DFT results

When Sr₂GeSe₂S₂ in Ama2, no. 40 is calculated with r²SCAN+rVV10, the Sr phonon band center is 105 cm-1, the Ge phonon band center is 211 cm-1, the Se phonon band center is 130 cm-1 and the S phonon band center is 238 cm-1.
When CrHfTaO₆ in P4₂nm, no. 102 is calculated with r²SCAN+U, the Cr phonon band center is 307 cm-1, the Hf phonon band center is 153 cm-1, the Ta phonon band center is 174 cm-1 and the O phonon band center is 463 cm-1.
We ran DFT (r2SCAN) on Li₁₆Ta₂ON₈ in R-3, no. 148 and found that its Li phonon band center is 426 cm-1, its Ta phonon band center is 190 cm-1, its O phonon band center is 366 cm-1 and its N phonon band center is 482 cm-1.
We ran DFT (r2SCAN) on SrGa2S4 in I422 and found that its Sr phonon band center is 95 cm-1, its Ga phonon band center is 185 cm-1 and its S phonon band center is 245 cm-1.
We ran r²SCAN+U on La₂FeGeO₆ in P-1, no. 2 and found that its La phonon band center is 126 cm-1, its Fe phonon band center is 224 cm-1, its Ge phonon band center is 284 cm-1 and its O phonon band center is 397 cm-1.
When 1:2 ordered perovskite barium cobalt niobate is calculated with r²SCAN+U, the Ba phonon band center is 107 cm-1, the Co phonon band center is 195 cm-1, the Nb phonon band center is 254 cm-1 and the O phonon band center is 386 cm-1.
We ran DFT (r2SCAN) on Tl₆TeO₁₂ in R-3, no. 148 and found that its first moment of the normalized phonon density of states is 295 cm-1, its Debye temperature from the mean lattice vibrational frequency is 566 K, its maximum phonon gap is 33 cm-1, its ZPE is 54.8 meV/atom and its specific heat at constant volume at 298 K is 0.251 kJ/(kg K).
We ran DFT (r2SCAN) on InAlRuO6 in P-31c and found that its In phonon band center is 151 cm-1, its Al phonon band center is 387 cm-1, its Ru phonon band center is 271 cm-1 and its O phonon band center is 461 cm-1.
We ran DFT (r2SCAN) on Ac₂(CN₂)S₂ in C2/m, no. 12 and found that its Ac phonon band center is 90 cm-1, its C phonon band center is 846 cm-1, its N phonon band center is 548 cm-1 and its S phonon band center is 212 cm-1.
We ran r²SCAN+rVV10 on As₂OS₂ in P1, no. 1 and found that its As phonon band center is 181 cm-1, its O phonon band center is 437 cm-1 and its S phonon band center is 224 cm-1.
When Gd₃Sb₅O₁₂ in I-43m, no. 217 is calculated with DFT (r2SCAN), the Gd phonon band center is 131 cm-1, the Sb phonon band center is 167 cm-1 and the O phonon band center is 400 cm-1.
When Pr2Ru2O7 in Fd-3m is calculated with DFT (r2SCAN), the first moment of the normalized phonon density of states is 330 cm-1, the Debye temperature from the mean lattice vibrational frequency is 634 K, the maximum phonon gap is 0 cm-1, the ZPE is 61.4 meV/atom and the specific heat at constant volume at 298 K is 0.365 kJ/(kg K).
We ran r²SCAN+U on AgNiF₃ in Cmcm, no. 63 and found that its Ag phonon band center is 87 cm-1, its Ni phonon band center is 234 cm-1 and its F phonon band center is 281 cm-1.
We ran r²SCAN+rVV10 on Ba₂Ca₂BiSbO in I4mm, no. 107 and found that its Ba phonon band center is 84 cm-1, its Ca phonon band center is 175 cm-1, its Bi phonon band center is 74 cm-1, its Sb phonon band center is 98 cm-1 and its O phonon band center is 257 cm-1.
We ran DFT (r2SCAN) on CoPdP in P4/nmm, no. 129 and found that its Co phonon band center is 249 cm-1, its Pd phonon band center is 115 cm-1 and its P phonon band center is 332 cm-1.
We ran DFT (r2SCAN) on Y2O2Se in P-3m1 and found that its Y phonon band center is 183 cm-1, its O phonon band center is 400 cm-1 and its Se phonon band center is 152 cm-1.